{"formula": "orthorhombic InAl4N5", "sg": "Cmc2_1, no. 36", "case": "temperature: 300, grain: 20", "xc": "HSE06", "lattice thermal conductivity along the most conductive direction at 300 K from the Boltzmann transport equation with HSE06 [W/(m K)]": 79.84, "average lattice thermal conductivity without isotope scattering at 300 K from the Boltzmann transport equation using HSE06 [W/(m K)]": 67.02, "fraction of the scattering of heat-carrying phonons arising from four-phonon (4ph) processes in an HSE06 Boltzmann transport calculation at 300 K [%]": 2.0, "thermal-conductivity-weighted median phonon mean free path at 300 K from HSE06 BTE calculations [nm]": 538.8, "κ_ph(300 K) along a from HSE06 Boltzmann transport calculations [W/(m K)]": 50.46, "lattice thermal conductivity along the b axis at 300 K from the Boltzmann transport equation with HSE06 [W/(m K)]": 70.30}
{"formula": "trigonal Mo2AsTe4", "sg": "P-3m1, no. 164", "case": "temperature: 300", "xc": "HSE06+D3", "remark": "k-mesh untested", "lattice thermal conductivity along the most conductive direction at 300 K from the Boltzmann transport equation with HSE06 [W/(m K)]": 24.75, "average lattice thermal conductivity without isotope scattering at 300 K from the Boltzmann transport equation using HSE06 [W/(m K)]": 18.33, "κ_ph(300 K) along a from HSE06 Boltzmann transport calculations [W/(m K)]": 24.75, "lattice thermal conductivity along the b axis at 300 K from the Boltzmann transport equation with HSE06 [W/(m K)]": 24.75, "lattice thermal conductivity along the c axis at 300 K (BTE, HSE06) [W/(m K)]": 1.92}
{"formula": "orthorhombic Ba2UO5", "sg": "Pnma, no. 62", "xc": "r²SCAN+U", "calculated band gap [eV]": 2.53}
{"formula": "orthorhombic YGaAlSi", "sg": "Cmcm, no. 63", "xc": "r2SCAN", "net spin moment [μB/atom]": 0.00}
{"formula": "monoclinic NiTaVO6", "sg": "C2/m, no. 12", "xc": "HSE06, on the structure from r²SCAN, of the electrons alone, at long wavelengths", "optical index n": 2.300, "optical birefringence": 0.226}
{"formula": "rhombohedral Y2MoRu3", "sg": "R-3m, no. 166", "xc": "r2SCAN", "crystallographic density D_x [g/cm3]": 8.78, "ΔE vs. competing phases [meV atom⁻¹]": -23, "crystal binding energy relative to isolated atoms [eV atom⁻¹]": 5.75, "electronic DOS g(E_F) [per eV per atom]": 0.66}
{"formula": "trigonal sodium lutetium fluoride", "sg": "P-3, no. 147", "xc": "r2SCAN", "net spin moment [μB/atom]": 0.00}
{"formula": "Co3Ni3CuSi14", "sg": "R3", "case": "(3-1-21) surface, no spin", "xc": "r2SCAN", "surface formation energy [J m⁻²]": 1.31}